Simulation summary

Formula	Symmetry	Case	Method	Remark	Result
rhombohedral perovskite lanthanum aluminate(11-20)	-	10.7 Å thick	GGA-PBEsol	-	surface energy γ 1.42 J/m2
WMoS2Te2	Cm	sheet, 2 layers	r2SCAN+D3(BJ)	-	mean nearest-neighbour (NN) spacing 2.503 Å; thickness t measured between outermost atomic centres 10.61 Å; mean interlayer distance 6.928 Å
Mo2SSe2Te	P3m1	neutral Se_S, 24-atom supercell	PBE0	-	calculated largest spacing between adjacent energy levels near the Fermi level 1.665 eV; calculated energy gap between occupied and unoccupied states 1.665 eV
KYF4	R-3m	-	GGA-PBE	doubtful	hole effective mass (harmonic mean over directions) 4.380 m₀
PbCdSSe	R3m	-	vdW-DF-cx	doubtful: it includes the strain energy of another functional's geometry	E_f -0.64 eV atom⁻¹
Co3PdAg5Sn3	P3m1	-	GGA-PBEsol	-	electronic density of states near the Fermi level (within about 0.4 eV) 0.740 states/eV per atom; spin polarization near the Fermi level -50.94 %; largest atomic spin magnetic moment 1.667 Bohr magnetons
ordered Zr0.5Ti0.5O2(001)	P2/c	5.1 Å thick	GGA-PBEsol	-	surface energy γ 1.10 J/m2
LaPd2Al2	P4/nmm	(100) surface, 8.8 Å film	GGA-PBE	-	electronic density of states near the Fermi level (within about 0.2 eV) 0.713 states/eV per atom